Calculated properties

We ran hybrid DFT (HSE06) on Nb6Mo5Mn (Immm) and found that its theoretical VBM–CBM gap is 0.00 eV.
When TaMnFeSn (F-43m) is calculated with DFT (r2SCAN), the theoretical VBM–CBM gap is 0.60 eV.
We ran hybrid DFT (HSE06) on the (100) surface of CaScPt2Al (I-4m2) (10.4 Å film) and found that its theoretical VBM–CBM gap is 0.00 eV.
We ran r2SCAN+D3(BJ) on PtNb2S4Se2 (C2/m) and found that its theoretical VBM–CBM gap is 0.00 eV.
We ran DFT (r2SCAN) on the (10-10) surface plane of CsMgI3 (P6_3/mmc) (14.1 Å slab) and found that its theoretical VBM–CBM gap is 3.94 eV. As measured, bulk CsMgI3 (CsNiCl3 type, P63/mmc) has a band gap of 4.8 eV (approximate value).
We ran HSE12 on the (110) surface plane of Ti3Ru2 (P4/mmm) (4.3 Å slab) and found that its theoretical VBM–CBM gap is 0.00 eV.
When Ta3VCo2 (Fmm2) is calculated with HSEsol, the theoretical VBM–CBM gap is 0.00 eV.
When RuPtNi3Al5 (P4mm) is calculated with hybrid DFT (HSE06), the theoretical VBM–CBM gap is 0.00 eV.